Simulation summary

Tl2CdSnSe4 [I-42m] by r2SCAN+rVV10 -> theoretical derivative of the energy gap with respect to ln V 2.81 eV, band gap pressure coefficient -90.8 meV per GPa, theoretical direct-gap volume deformation potential a_V 2.81 eV
triclinic Li₃Tl₃Br₁₀ [#2] by r2SCAN+rVV10 -> theoretical derivative of the energy gap with respect to ln V 0.84 eV, band gap pressure coefficient -43.3 meV per GPa, theoretical direct-gap volume deformation potential a_V 0.36 eV